First-principles data

TaNb2MoCo8 intermetallic in P3m1, trigonal was studied in DFT-PBEsol, where its density of states N(E) averaged over approximately EF ± 0.4 eV equals 1.490 states/eV per atom, its degree of spin polarisation around EF equals -4.59 % and its largest local magnetic moment (spin contribution) equals 0.445 μ_B.
Within optPBE-vdW, CrBiTe2 (chromium bismuth telluride) in R-3m, rhombohedral (at 4.5 gigapascals) is found to have a density of states N(E) averaged over approximately EF ± 0.4 eV of 0.497 states/eV per atom and a largest local magnetic moment (spin contribution) of 2.555 μ_B.
Within DFT-PBEsol, HfScCu2Si2 (hafnium scandium copper silicide) in P2_1/m, monoclinic (under biaxial strain of +2.4% in the (100) plane, other dimensions fixed) is found to have a density of states N(E) averaged over approximately EF ± 0.4 eV of 0.456 states/eV per atom, an E_strain of 17.97 meV/atom and a half-trace of the in-plane stress tensor (compression negative) of 7.597 GPa.
MgMoSe4 (magnesium molybdenum selenide) in P2/c, monoclinic was studied in TASK, where its density of states N(E) averaged over approximately EF ± 0.4 eV equals 0.276 states/eV per atom.
ordered InGaSn0.5Ge0.5Se3 in Amm2, orthorhombic was studied in HSE12s, where its density of states N(E) averaged over approximately EF ± 0.4 eV equals 0.310 states/eV per atom.
C12H16Cl2AuN4O2 in P-1 (at 2 GPa) was studied in HSE06+D3(BJ) (remark: doubtful: the average over energy may be far from the value at the Fermi level itself, and can even change the other way), where its density of states N(E) averaged over approximately EF ± 0.4 eV equals 0.062 states/eV per atom.
FePt3Pd12 intermetallic in P4/mmm, tetragonal was studied in DFT-r2SCAN, where its density of states N(E) averaged over approximately EF ± 0.4 eV equals 1.148 states/eV per atom, its degree of spin polarisation around EF equals -25.70 % and its largest local magnetic moment (spin contribution) equals 3.504 μ_B.
Ni4AgSe8 (nickel silver selenide) in F-43m, cubic (under uniaxial strain of +2.4% in the [111] direction, other dimensions fixed) was studied in MS0, where its density of states N(E) averaged over approximately EF ± 0.4 eV equals 0.534 states/eV per atom.
Within DFT-PBEsol, IrCr2PO8 in Cmmm, orthorhombic is found to have a density of states N(E) averaged over approximately EF ± 0.4 eV of 0.287 states/eV per atom, a degree of spin polarisation around EF of 77.40 % and a largest local magnetic moment (spin contribution) of 2.272 μ_B.
ScNi3Ga2 intermetallic in P6_3/mmc, hexagonal ([0001] axis strained uniaxially by -1%) was studied in DFT-HSE06, where its density of states N(E) averaged over approximately EF ± 0.4 eV equals 0.338 states/eV per atom, its E_strain equals 0.581 meV/atom and its tension-positive uniaxial stress equals -1.620 GPa.
Hf4Pt2In5 intermetallic in P2/m, monoclinic (-0.75% (001) biaxial strain) was studied in DFT-PBEsol, where its density of states N(E) averaged over approximately EF ± 0.4 eV equals 0.515 states/eV per atom, its E_strain equals 1.190 meV/atom and its half-trace of the in-plane stress tensor (compression negative) equals -0.938 GPa.
MgAu4P2 (magnesium gold phosphide) in P4_2/mnm, tetragonal was studied in DFT-PBEsol, where its density of states N(E) averaged over approximately EF ± 0.4 eV equals 0.197 states/eV per atom.